r2SCAN meta-GGA gives V2S3 [P21/c] a modulus of rigidity (G) of 51.5 GPa, an E-modulus of 124 GPa, a Poisson's ratio ν of 0.20, a D_calc of 3.82 g/cm^3, an inverse volume compressibility of 69.6 GPa and an elastic anisotropy (universal index) of 0.14. Experimentally, V2S3 (phase not stated) has a density of 4.7 g/cm³ (288 to 298 K).
r2SCAN+U predicts that MnFe3O5 [Cmcm] has a modulus of rigidity (G) of 64.0 GPa, an E-modulus of 172 GPa, a Poisson's ratio ν of 0.34, a D_calc of 5.45 g/cm^3, an inverse volume compressibility of 183 GPa and an elastic anisotropy (universal index) of 0.86.
r2SCAN meta-GGA predicts that Fe3Ir2 [C2/m] has a modulus of rigidity (G) of 106 GPa, an E-modulus of 274 GPa, a Poisson's ratio ν of 0.30, a D_calc of 14.1 g/cm^3, an inverse volume compressibility of 223 GPa and an elastic anisotropy (universal index) of 1.2.
r2SCAN meta-GGA predicts that Pd4AgZn3 [Pmmm] has a modulus of rigidity (G) of 46.6 GPa, an E-modulus of 127 GPa, a Poisson's ratio ν of 0.36, a D_calc of 10.4 g/cm^3, an inverse volume compressibility of 153 GPa and an elastic anisotropy (universal index) of 3.1.